compound  symmetry  case  method  remark  result
monoclinic Sc4TiVNi6  C2/m, no. 12  under an applied pressure of 10 GPa  BEEF-vdW  -  density of states within about 0.4 eV of the Fermi energy 0.985 states/eV per atom
tetragonal ScPt2Cu  I4/mmm, no. 139  -  DFT (PBEsol)  -  density of states within about 0.2 eV of the Fermi energy 0.343 states/eV per atom; average electron speed at the Fermi level 6.150 10⁵ m/s; arithmetic mean of the Voigt and Reuss shear moduli 76.37 GPa; E_Hill 201.9 GPa; elastic stiffness constant C11 257.9 GPa; elastic stiffness constant C12 152.0 GPa
monoclinic AgAu2TeSe3Br  Cm, no. 8  -  hybrid DFT (HSE06)  doubtful: it relaxed to a cell whose proportions differ from the given one's by over 8%  theoretical band gap 1.73 eV
rhombohedral Al2GaAs3  R3, no. 146  -  optB88-vdW  -  theoretical band gap 0.88 eV
rhombohedral Rb3WO3F3  R3, no. 146  +1.5% shear, axes [1-100] and [11-20]  DFT (PBEsol)  without LO-TO splitting  highest optical phonon frequency at Γ 899 cm^-1
orthorhombic SiSSe  Cmmm, no. 65  -  rVV10  -  theoretical band gap 1.89 eV
tetragonal AuInTe2  I-42m, no. 121  -  DFT (r2SCAN)  -  static εr 10.5
tetragonal YCuOSe  P4/nmm, no. 129  under an applied pressure of 7.5 GPa  DFT (r2SCAN)  -  static εr 15.1
Cs6H4IBr  C2/m  -  r2SCAN+rVV10  -  atomic volume 37.5 Å3/atom
tetragonal Zr4MoAl3  I4/mmm, no. 139  -  HISS  -  theoretical band gap 0.00 eV
Pt5Pb  Cmmm  -  HSE12s  -  lowest optical phonon frequency at Γ (imaginary shown as negative) 60.60 cm^-1
orthorhombic Ni5Sn  Cmmm, no. 65  -  MS-PBEl  -  density of states within about 0.2 eV of the Fermi energy 1.387 states/eV per atom
trigonal K3ScV2O8  P-3m1, no. 164  -  DSH  -  theoretical band gap 6.92 eV
L10 MnPd  P4/mmm, no. 123  -  HISS  not the ground state  lowest optical phonon frequency at Γ (imaginary shown as negative) 188.1 cm^-1
monoclinic GaAl3PAs3  Cm, no. 8  at the lattice parameters of GaAl3PSb3  HSE12s  -  theoretical minimum vertical band gap 1.197 eV
Ba3Al2WO9  P-3m1  -  DFT (PBEsol)  -  ΔHf -2.90 eV per atom
monoclinic Zr2SSe3  C2/m, no. 12  -  BEEF-vdW  doubtful: it includes the strain energy of another functional's geometry  ΔHf -1.40 eV per atom
rhombohedral Sc3In2Al2N7  R-3m, no. 166  (0001) biaxial strain, ε = -1%  DFT (r2SCAN)  -  lowest optical phonon frequency at Γ (imaginary shown as negative) 77.39 cm^-1
orthorhombic W2Ru5Ir  Amm2, no. 38  -  PET-OMAD-S (machine-learned potential)  -  arithmetic mean of the Voigt and Reuss shear moduli 158.7 GPa; E_Hill 408.1 GPa; Poisson's ratio (Hill) 0.286; polycrystalline P-wave velocity 5.775 km/s; shear sound speed (polycrystalline) 3.161 km/s; Debye temperature from elastic constants 436.2 K
InGaSe2  Cc  -  r2SCAN+D4  -  theoretical band gap 0.96 eV
Hf3TaN3  R3m  on the lattice of Hf3ZrN3  HSEsol  -  theoretical band gap 0.00 eV
orthorhombic MgCd3Te4  Amm2, no. 38  -  DFT (PBEsol)  -  atomic volume 34.0 Å3/atom
Ga2AlAsSb2  P3m1  +1.5% uniaxial strain along [0001]  DFT (r2SCAN)  -  a-axis lattice constant 4.232 angstrom; cell length c 10.56 angstrom; ρ 4.915 g/cm^3; mean NN distance 2.567 angstrom; minimum distance from Ga to its nearest neighbors 2.474 angstrom; first-shell Ga bond distance (max.) 2.684 angstrom
Ga3AlAs2Sb2  R3m  -  DFT (PBEsol)  -  atomic volume 25.7 Å3/atom